{"compound": "Ba2CuAgSb2", "space_group": "P-6m2, no. 187", "method": "r2SCAN+rVV10", "elastic modulus c11 [GPa]": 106, "elastic modulus c12 [GPa]": 34.8, "elastic modulus c13 [GPa]": 25.7, "elastic modulus c33 [GPa]": 64.9, "elastic modulus c44 [GPa]": 30.1}